{"formula": "Zn* on Ru(0001) with 15.7 pre-adsorbed Zn* per nm²", "case": "slab area 1.59 × 10⁻¹⁴ cm² per cell", "xc": "r2SCAN+rVV10//rev-vdW-DF2", "remark": "the same calculation in rev-vdW-DF2 missed its lab check on clean surfaces; the clean surface's cell may differ in width", "change in adsorption energy relative to the clean surface (positive = weaker binding) [eV]": 1.12}
{"formula": "N2H4 adsorbed on Mo(110) precovered with 1.1 PhMe per nm²", "case": "slab area 1.75 × 10⁻¹⁴ cm² per cell", "xc": "r2SCAN+rVV10//rev-vdW-DF2", "remark": "the same calculation in rev-vdW-DF2 missed its lab check on clean surfaces; the clean surface's cell may differ in width", "change in adsorption energy relative to the clean surface (positive = weaker binding) [eV]": 0.24}